CaMnO3 (Cmcm, #63)
functional: PBEsol+U
m_e*: 1.37 mₑ